Simulation summary

Task: estimate the PET-MAD-S 1.6 (machine-learned potential) result for LiYAgP2 in Pmmm, orthorhombic (-2% axial strain in the [010] direction) (remark: doubtful: it relaxed to a cell whose proportions differ from the given one's by over 8%).
Answer: mean atomic volume 17.5 Å³ per atom

Task: estimate the DFT-LDA result for ScGe2SbTe5 in P3m1, trigonal ((0001) in-plane biaxial strain of -0.75%).
Answer: directionally averaged hole effective mass (harmonic mean) 0.141 m_e

Q: What does GGA-PBE give for BaSrTi2O6 in P4/mmm (+2.25% shear strain between [110] and [001])?
A: The electron effective mass is 0.60 m_e.

Task: estimate the PET-MAD-S 1.6 (machine-learned potential) result for K5PS4Cl2 in Amm2, orthorhombic (remark: without LO-TO splitting).
Answer: top zone-centre optical mode 532 cm^-1

Task: estimate the GGA-PBE result for HgSiO3 in C2/m, monoclinic.
Answer: electron effective mass 0.21 m_e

Task: estimate the r2SCAN meta-GGA result for Ta3V7Ge6 in P-62m (remark: doubtful: it includes the strain energy of another functional's geometry).
Answer: formation energy -0.39 eV atom⁻¹

Task: estimate the SevenNet-l3i5+D3(BJ) (machine-learned potential) result for ordered Sn0.75Ge0.25O2 in Immm, orthorhombic ((100) in-plane biaxial strain of +0.5%).
Answer: mean atomic volume 11.8 Å³ per atom

Task: estimate the DFT-LDA result for VSnS2Se2 in P3m1, trigonal ((0001) in-plane biaxial strain of -1%).
Answer: net magnetic moment μ 0.17 μB/atom